When a neutral K vacancy in elpasolite-type K2LiFeF6 (Fm-3m) (30-atom cell) is calculated with r2SCAN+rVV10, the theoretical max. energy gap near EF is 1.859 eV and the theoretical electronic gap between occupied and empty levels is 0.000 eV. We ran r2SCAN meta-GGA on a (001)-oriented film of BaSr (about 10 Å thick, with Ca for the outermost Ba) and found that its theoretical band-gap energy is 0.0 eV. We ran r2SCAN+D3(BJ)-ATM on TaRhP (Pnma) and found that its E_f is -0.9 eV per atom. When LaRhNP (P4/nmm) is calculated with DFT (PBEsol), the E_f is -1.3 eV per atom. When a neutral Pt-site vacancy (next to 4 Se and 2 Te) in Pt2Se3Te (Pm) (24-atom cell) is calculated with HSE06+D3(BJ) (remark: doubtful: the cell, or its vacuum, may be too small for this result), the density of states N(E) averaged over approximately EF ± 0.4 eV is 0.252 states/eV per atom. When Hf incorporated on the Zr sublattice (site 2 of 2) in Zr4GaC2P (P-6m2) (25% Hf) is calculated with DFT (PBEsol), the density of states N(E) averaged over approximately EF ± 0.4 eV is 0.411 states/eV per atom. We ran r2SCAN meta-GGA on the WCo3 (100) surface (Pmmn) (8.1 Å film) and found that its density of states N(E) averaged over approximately EF ± 0.2 eV is 0.663 states/eV per atom, its spin polarization around the Fermi energy is -18.07 % and its maximum spin magnetic moment on a single atom is 1.479 μB. We ran r2SCAN meta-GGA on the Hf6In2N (10-10) surface (P-3m1) (10.8 Å film) and found that its average nearest-neighbor distance is 2.415 Å, its geometric slab thickness excluding atomic radii is 9.103 Å and its minimum distance between any two atoms is 2.150 Å. We ran rev-vdW-DF2 on Al4InGaSe6 (Cm) (remark: doubtful) and found that its me* is 0.42 mₑ. When tin sesquiselenide (Pnma) is calculated with r2SCAN meta-GGA, the cell length a is 9.564 Å, the b lattice parameter is 3.943 Å, the cell length c is 14.95 Å, the crystallographic density Dx is 5.589 g/cc, the average nearest-neighbor distance is 2.705 Å and the minimum distance between any two atoms is 2.663 Å. We ran HSE06 hybrid DFT on Ag substituting for Cd (site 3 of 4) in Cd4Zn4Se7Te (P3m1) (1 in 12) and found that its theoretical max. energy gap near EF is 0.607 eV and its theoretical electronic gap between occupied and empty levels is 0.000 eV. We ran r2SCAN meta-GGA on the TiNb2Mo (110) surface (F-43m) (4.5 Å film) and found that its workfunction is 4.4 eV. When Ca2Zn3 (P4/mbm) is calculated with r2SCAN meta-GGA, the cell length a is 7.121 Å, the cell length c is 4.570 Å, the crystallographic density Dx is 3.960 g/cc, the average nearest-neighbor distance is 2.767 Å and the minimum distance between any two atoms is 2.494 Å. We ran HSE06 hybrid DFT on Mo3B2 (P4/mbm) and found that its density of states N(E) averaged over approximately EF ± 0.4 eV is 0.397 states/eV per atom. We ran DFT-LDA on a neutral Rh-on-Zn antisite in ScRhZn4 (F-43m) (24-atom cell, from the pure elements) and found that its formation energy E_f is 0.9 eV. We ran r2SCAN meta-GGA on the Zr2TiN (11-20) surface (P63/mmc) (7.9 Å film) and found that its workfunction is 3.1 eV.